We ran LAK on r2SCAN geometries on a Zn atom (bonded to 3 O; to 4 O without the defect; 1.91 Å from the defect) at an O vacancy holding one H (charge +1; as H on metal; the missing O was bonded to 1 In and 3 Zn; nearest metals Zn at 1.9 Å, Zn at 2.3 Å, In at 2.6 Å, Zn at 2.9 Å and Ga at 3.2 Å) in InGaZnO$_{4}$ quenched into the amorphous state at 270 K ps⁻¹ (remark: such values missed their lab check; a learned potential made the glass; includes a lasting rearrangement of the glass) and found that its ⁶⁷Zn C_Q is 51.2 MHz.